- Al2Ga2InScN6 (#8), (100) biaxial strain, ε = +1%: LDA calculated bandgap 2.01 eV
- CsSi (I41/acd), +0.75% biaxial strain in the (100) plane: PBEsol c lattice constant 18.35 angstrom, D_calc 3.715 g/cm^3, ⟨dNN⟩ 3.060 angstrom, shortest Si–neighbor distance in the first coordination shell 2.426 angstrom, largest Si–ligand distance in the first coordination shell 2.435 angstrom, εzz (z normal to the (100) plane) -0.630 %